Simulation summary

cubic Laves phase ScAl₂ by r²SCAN => width of the photon-energy interval showing hyperbolic behaviour 0.00 eV, lightness index L* 84, minimum plasma energy over polarizations 4.17 eV